Simulation summary

GGA-PBEsol predicts that the band of the scissor of CH2 bonded to Al and C (2 modes per cell) at the reacting site after the step O-H* + AlEt3 → O-AlEt2* + C2H6 on hydroxylated monoclinic HfO2(-111), with 2.3 terminal OH and 2.3 bridging OH per nm² (1.3 nm² cell) (remark: such values missed their lab check in r2SCAN+rVV10; the product may have lower forms) has a harmonic freq. (intensity-weighted avg.) of 1368 cm-1.

RPBE//rev-vdW-DF2 gives splitting of chemisorbed CH₂ into adsorbed CH and a hydrogen adatom on Al-terminated NiAl(100) an Ea from the adsorbed reactant of 1.71 eV.

HSE06 ΔSCF gives a Si atom (bonded to 1 H at 1.57 Å, 2 Si at 2.33 to 2.34 Å and 1 Ge at 2.36 Å; bonded to the added H; 8.8 Å into the Si0.5Ge0.5 from the other interface) at interstitial H (charge +1; 8.3 Å into the Si0.5Ge0.5 from the interface) in a stack of SiO₂/Si₀.₅Ge₀.₅(001) system with the in-plane lattice parameter fixed to that of Si (remark: atoms' shifts narrowly missed their lab check; one small model of the interface; the alloy is an ordered stand-in; the frozen core made Si's shifts 12% too large in test molecules) a Si 2p BE shift (reference: mean line position inside defect-free Si₀.₅Ge₀.₅) of 0.88 eV.

ωB97M-V//r2SCAN+rVV10 gives the reaction AsH3(g) + Cl* → AsH2* + HCl(g) (exchange with a surface group; the molecule's H atom bonds to the surface group's Cl atom, and the rest of the molecule stays on the surface) at a surface In atom on otherwise clean InAs(110) (a neighbouring As bears H, 1.57 nm² cell) (remark: not checked against measurements) a ΔE_ads before reaction (negative if bound) of -0.61 eV and a reaction energy from separated reactants to separated products of 0.84 eV.

HSE06-D3(BJ)//r2SCAN+rVV10 gives the etch step (*O)SiF3 + *Si-F → *O-*Si + SiF4(g) (SiF4 leaving, with a neighbour's F; once the site has reacted with 1 HF) on α-quartz SiO2(0001) with 9.7 F per nm² (1.44 nm² cell) (remark: one edge is a state of the slab's back) a computed initial thin-slab band gap including surface states of 7.74 eV, a HOMO level of the slab before the etch step (E_vac = 0) of -10.19 eV, a LUMO level of the slab before the etch step (E_vac = 0) of -2.46 eV, a computed gap between the highest occupied and lowest unoccupied levels of the thin slab at the TS, including surface states of 7.67 eV, a computed thin-slab band gap including surface states after the reaction step and removal of any gaseous product of 7.61 eV and a highest occupied eigenvalue of the reacted slab, referenced to the vacuum level, with no gas-phase products present of -9.95 eV.

LDA + Kubo-Greenwood on PBEsol geometries predicts that randomly placed In atoms on Cu sites in Cu [Fm-3m] (25.0 per 100 lattice sites, atoms at rest, averaged over directions) (remark: the lattice partly rebuilt itself on relaxing; a cell changed shape, which a film might not allow) has a ρ0 of 21.4 μΩ-cm and a residual electrical resistivity normalized by defect concentration of 0.86 μΩ cm per % of sites.

HSE gives a near-interface Si vacancy at nitrided SiO₂ on the polar faces of 4H-SiC (1.3 Å into the 4H-SiC from interface 2, the C face, (000-1), of 4H-SiC against nitrided SiO2, at a site bonded to 2 C + 2 N) (remark: one site in one model) a net magnetic moment (spin only) in charge state -4 of 0.00 μB and a shortest N–C separation across the vacancy, charge state -4 of 3.42 Å.

r2SCAN ΔSCF on r2SCAN+rVV10 geometries predicts that an N atom (in C6H18N3Ti; bonded to 2 C and Ti, and to Co of the surface) of the adsorbed product of the step Ti(NMe2)4 → Ti(NMe2)3* + NMe2* on clean Co(0001) surface (at a coverage of 1.19/nm²) (remark: not checked against measurements; the product may have lower forms) has a N 1s BE shift vs. N bonded to 2 C and Ti in Ti(NMe2)4(g) (adsorbate-free surface WF added) of 0.45 eV, an initial-state part of the N 1s shift (relative to N bonded to 2 C and Ti in gaseous Ti(NMe2)4, after adding the adsorbate-free surface's work function) of 2.58 eV and a final-state (screening) part of the N 1s shift (relative to N bonded to 2 C and Ti in gaseous Ti(NMe2)4, after adding the adsorbate-free surface's work function) of -2.13 eV.

r²SCAN gives a near-interface Si dangling bond (3 × N back bonds) with SH added, Si₃N₄ on polar GaN faces (1.0 Å into amorphous Si₃N₄ from interface 2 (N face, (000-1), of GaN)) (remark: one site in one model; the site was built around H, so may be tight; a lower structure may be missing; the passivant also bonds to other atoms; a nearby site is lower; a lower state of another sort isn't counted; not checked against measurements) an Eb (positive if bound) relative to an isolated SH radical at fixed charge 0 of 2.80 eV and a ΔEb (positive if bound) relative to a free SH radical for EF = E_CBM(GaN) of 2.80 eV.

r2SCAN+rVV10 predicts that the H-terminated 2×1 diamond(100) surface (one H per dimer atom) carrying 4.0 adsorbed HCl per nm² (1.01 nm² slab cell) (remark: a rebuilt layer, which a real surface needn't reach) has a ⟨q_Bader⟩, added Cl, CN_H = 1 of -0.36 e and an average Cl–H bond length of added Cl bonded to 1 H of 1.305 Å.

LDA on r2SCAN+rVV10 geometries predicts that (0001)-oriented wurtzite-type Zn₀.₆₇Mg₀.₃₃O between Ru(0001) electrodes at zero bias (8 cation layers thick, ordered alloy with zigzag minority-cation chains, hcp Ru strained to match the film, single domain, abrupt interfaces) (remark: not checked against measurements; a band edge is near the Fermi level in r2SCAN+rVV10, so carriers may spill into the film) has an E⊥ in the film (normal to the film plane, negative if opposing P) of 5.2 MV/cm.

G0W0@ωB97X-D3(BJ)//ωB97X-D3(BJ) gives gaseous TaCl4(NSi2H6) (name: tetrachloro(disilylamido)tantalum) (remark: not checked against measurements) an ionisation energy of occupied level 13, counted from the highest, degenerate levels grouped of 14.4 eV, an ionisation energy of occupied level 14, counted from the highest, degenerate levels grouped of 14.5 eV, an ionisation energy of occupied level 15, counted from the highest, degenerate levels grouped of 15.0 eV, an ionisation energy of occupied level 16, counted from the highest, degenerate levels grouped of 18.1 eV, an ionisation energy of occupied level 17, counted from the highest, degenerate levels grouped of 19.1 eV and an ionisation energy of occupied level 18, counted from the highest, degenerate levels grouped of 24.6 eV.

HSE06 ΔSCF on r2SCAN+rVV10 geometries predicts that a Si atom (bonded to 2 C and 2 N, and to O of the surface) of intact adsorbed SiMe2(NMe2)2 on bare (0001)-oriented slab of hexagonal La₂O₃ (at a coverage of 0.83/nm²) (remark: its lab check passed, but had no case like this; a little less sure, as it converged slowly) has a Si 2p3/2 core-level binding energy (CLBE, from the surface's pre-adsorption vacuum level, aligned to one measured peak) of 105.08 eV.

transition-state theory on RPBE with r2SCAN+rVV10's prefactor gives a single Sb adatom at an A step (with a square microfacet) of Re(0001) (remark: the same calculation in r2SCAN+rVV10 missed its lab check on barriers) a periphery-diffusion hopping rate per path along the foot of the step at 25 °C of 0.044 s⁻¹, a periphery-diffusion hopping rate per path along the foot of the step at 100 °C of 27 s⁻¹, a periphery-diffusion hopping rate per path along the foot of the step at 250 °C of 41000 s⁻¹ and a periphery-diffusion hopping rate per path along the foot of the step at 400 °C of 2.4e+06 s⁻¹.

ωB97X-D3(BJ) predicts that the transition state of the gas-phase protolysis SiH3F + H2 → SiH4 + HF (singlet path) has a length of the developing hydrogen–fluorine bond of 1.21 Å and a Mayer bond order of the developing hydrogen–fluorine bond of 0.35.

rev-vdW-DF2 predicts that CH₃CHI on MeCp-covered Ru(0001) (MeCp coverage 1.9 nm⁻²) (slab cell with a surface area of 1.59 nm²) (remark: an adsorbed state may be short-lived) has a net adsorbate charge (Bader partitioning of the electron density) of -0.15 e, an adsorption-induced work function change of 0.07 eV and an upper end of the adsorbate's harmonic vibrational spectrum of 2997 cm-1.

RPBE on rescaled rev-vdW-DF2 geometries predicts that inward migration of carbon at the Al/Ru-terminated (110) surface of RuAl (carbon at 1.3 atoms per nm², moving from its lowest energy minimum at depths up to 2.15 Å to its lowest at depths of 2.15 to 4.3 Å) (remark: not checked against measurements) has an overall classical barrier height (ZPE excluded) of 1.54 eV.

r²SCAN gives an extra Cu atom in phosphosilicate glass with one P to eight Si (charge 0, mean over cells) (remark: the glass is a bond-switching model) a Bader charge of copper (Cu) at the saddle point of the diffusion hop of 0.30 e and an E_strain of the glass (transition state of migration) of 0.82 eV.

GGA-PBEsol predicts that randomly distributed substitutional Ru on W sites in tungsten monocarbide (WC) [P-6m2] (W-site fraction 24%, overall site fraction 11.8/100) has a typical Ru–Ru nearest-neighbor distance of 2.83 Å, a typical separation of Ru from its nearest W neighbour of 2.80 Å, a typical separation of Ru from its nearest C neighbour of 2.16 Å, a typical W–W nearest-neighbor distance of 2.81 Å, a typical separation of W from its nearest C neighbour of 2.16 Å and a typical C–C nearest-neighbor distance of 2.80 Å.

LAK with a full core hole on r2SCAN geometries gives an O atom (neighbours Ga at 1.87 Å (which has 4 O), Ga at 1.98 Å (4 O), Zn at 2.05 Å (3 O), In at 2.18 Å (5 O); 2.54 Å from the defect) at an O vacancy (charge 0; the missing O was bonded to 2 In, 1 Ga and 1 Zn; nearest metals Zn at 1.7 Å, Ga at 1.7 Å, In at 2.4 Å, In at 2.4 Å and Ga at 3.3 Å) in amorphous multicomponent oxide with In, Ga and Zn cations in a mole ratio of 4:1:1 (1 eV line broadening, absolute energy scale set by the measured peak of ZnO) (remark: not checked against measurements; a learned potential made the glass) an oxygen K-edge photoabsorption cross section at peak 1 of 3 of 0.98 Mb, a σ_abs at O K-edge peak 2 of 3 of 1.03 Mb and an O K-edge NEXAFS cross section at the 3rd of 3 maxima of 0.36 Mb.

PBEsol on HSE06 geometries gives Ti on the Al site adjacent to Ge on the Al site in 2H-aluminium nitride (charge +1, spin 1/2, about Cs symmetry, nucleus: Ti with 4 N at 1.95 to 2.11 Å, part of the defect and with the most spin) a Voronoi atomic spin population ρ of 0.779 electrons.

RPBE on rescaled r2SCAN geometries predicts that one additional Cl atom incorporated in an amorphous Al₆₀Ti₄₀ matrix (in one cell, at the highest saddle of the easiest endless path, with nearby atoms Ti 2.26, Al 2.29, Ti 2.33, Ti 2.34 Å away, without zero-point energy) (remark: not checked against measurements; a most stable site has a host atom moved to another place, and a lower one may have been missed; for H in metallic glasses such barriers are mostly above the measured ones; a learned potential made the glass) has an activation barrier for diffusion of 1.76 eV.

r²SCAN gives the (110) surface of Au [Fm-3m] (16.0 Å slab, with a stepped cut in a cell of 2.92 × 8.25 Å, for the outermost Au atom) a Bader effective charge Q of -0.05 e and a nearest-neighbor Au-Au distance of 2.793 Å.

ωB97M-V/SMD//B3LYP-D4 gives the aqueous cleavage of the Si-N bond of SiF3-N(CH3)2 (a cluster model of SiCN) by H3PO4 (3 further explicit waters, etchant at 1 mol/L, an alternative to the lowest path found, associative path) (remark: this method missed its lab check; ωB97M-V's Si-N barriers are far below those from measured etch rates) a Gibbs free energy barrier at 25 °C (largest rise from the reactants or any preceding minimum) of 78.7 kJ/mol.

r2SCAN+rVV10 predicts that the reaction Si-O + H2 → Si-H + H-O of one molecule with one Si-O bond in amorphous Zn2SiO4 (at one 1.65 Å bond picked for a low product, with the attacked Si bonded to 4 O, and the leaving O to 1 Si and 2 Zn at angles of 91° and 111° to the bond, in the product) (remark: a learned potential made the glass; other bonds change too; reducing the cations instead may be far more favourable) has a partial charge of the attacked silicon from Bader analysis of 3.13 e, a net Bader charge on the departing O of -1.25 e, a net Bader charge on the reacting molecule's attacking H of -0.67 e and a Bader charge of the transferred hydrogen of 0.62 e.

r²SCAN predicts that Rh at the Σ11 (332)[1-10] symmetric tilt grain boundary in bcc Mo (substituting on the most compressed Mo site, one solute atom per 0.93 nm²) (remark: this method missed its lab check) has an energy change on moving the solute from a substitutional site in bulk Mo to the segregation site of 0.09 eV.

LDA on r2SCAN+rVV10 geometries gives a tetragonal PbZr₀.₅Ti₀.₅O₃(001) thin film (space group P4mm) with platinum (001) top and bottom electrodes shorted together (16 cation planes thick, ending in (Zr,Ti)O2 below and PbO above, ordered alloy, fcc Pt strained to fit the film, abrupt single-domain model) (remark: not checked against measurements; such voltages were far off in lab checks, mostly with the wrong sign) a built-in voltage (ΦBn,top − ΦBn,bottom)/q at D = 0 of 0.43 V.

B3LYP-D4/C-PCM gives the acid-hydrolysis transition state for the W-O bond of WO₂(OH)-OWO₂OH (WO₃ cluster) with H₃O⁺ in water (4 further explicit waters, etchant at 1 mol/L, hydrolysis; at this point: W-O breaks) (remark: the vibrations don't confirm a saddle) a W(central)–O(leaving) bond length of 3.110 Å and an imaginary frequency (absolute value) of 28 cm-1.

rev-vdW-DF2 gives SiH₃CH₃* on Co/Si-terminated CoSi(100) precovered with 8.5 Cl*/nm² (slab cell with a surface area of 1.17 nm²) (remark: this method missed its lab check on clean surfaces; the surface itself rearranges) a binding energy to the surface (negative if bound) of -0.27 eV.

HSE06 ΔSCF on r2SCAN geometries gives an O monovacancy adjacent to P on the Si site in hafnon (hafnium(IV) silicate) (charge -3, atom: Hf with 7 O at 2.15 to 2.44 Å and 1 P at 2.42 Å, 2.4 Å from the defect) (remark: such values missed their lab check, which had only other elements; the frozen core may make Hf's shifts 10 to 20% too large) a Hf 4f XPS chemical shift relative to the defect-free host of -2.36 eV.

ωB97M-V//r2SCAN+rVV10 gives the ligand transfer F* + BCl3 → Cl* + BFCl2, which hands Cl to a top Ga atom (originally bonded to 3 F and 2 O) on fluorinated β-Ga₂O₃(010), θ(F) = 11.6 nm⁻² (1.37 nm² slab cell) (remark: r2SCAN+rVV10 missed its lab check on barriers; a higher saddle may lie on the way; a more strongly bound state lies off this path; no saddle was found; the ligand ends on another atom; the surface is metastable, as it has a lower form) an Ea,overall (largest rise from any state to a later one, incl. desorption) of 0.54 eV.

RPBE gives tungsten grain-boundary diffusion along the CSL Σ5 (210)[001] symmetric tilt boundary in face-centred cubic rhodium (remark: the same calculation in r2SCAN missed its lab check) a ΔE_seg (reference: most stable solute site in bulk Rh, negative = segregation favored) of -0.06 eV.